Simulation summary

Calculations on TiBr4 on clean Mo(110) (coverage 0.89 per nm², intact) with rev-vdW-DF2 (remark: partly dissociated, with a bond stretched by over 18%; at best metastable, as a reacted form is lower in r2SCAN+rVV10) yield a shortest bond from adsorbate Ti to surface Mo of 2.51 Å.